r2SCAN+U gives LiWF6 (P-1) an electron mass (at 16° from [11−1]) of 14 m_e, an electron mass (at 18° from [1−1−1]) of 18 m_e and an electron mass (at 14° from [1−11]) of 40 m_e.